Simulation summary

When the CH₃CCHC adsorbate on Ir(100) is calculated with r2SCAN+rVV10//rev-vdW-DF2 (remark: the same calculation in rev-vdW-DF2 missed its lab check), the formation energy relative to CH₄(g) and H₂(g) is 3.26 eV.